Calculated properties

[DFT-r2SCAN] orthorhombic AcPuPO2 [Cmcm, #63]: electron occupation of the 5f subshell per plutonium atom = 5.0, occupied Pu 5f band centre relative to the VBM = -1.25 eV, electron occupation of the 3p subshell per phosphorus atom = 3.6, occupied P 3p band centre relative to the VBM = -1.74 eV, electron occupation of the 2p subshell per oxygen atom = 4.6, occupied O 2p band centre relative to the VBM = -3.74 eV
[DFT-r2SCAN] tetragonal uranium tetraboride [P4/mbm, #127]: ħω_p = 0.40 eV, vF,rms = 1.02 ×10⁵ m/s, interconnect figure of merit ρλ = 367 ×10⁻¹⁶ Ω m², minimum plasma frequency = 0.39 eV, maximum plasma frequency = 0.40 eV, ρ × λ (best axis) = 356 ×10⁻¹⁶ Ω m²